DFT results

formula & space group & functional & remark & result \\
\hline
Y₂PdGe & P2₁/m, #11 & r2SCAN+rVV10 & - & average volume per atom 22.8 Å^3/atom \\
Sc₅O₂(5 1 0) slab & C2/c, #15 & DFT-r2SCAN & - & ΔE_ads of undissociated CH₄ at the r²SCAN level -0.16 eV \\
perovskite PrVO₃ & - & DFT-HSE06 & 4f levels left out & calculated minimum vertical gap between the valence and conduction bands 2.75 eV \\
KVO₃ & Pbcm, #57 & DFT-r2SCAN & - & magnetic moment per atom 0.00 μ_B/atom \\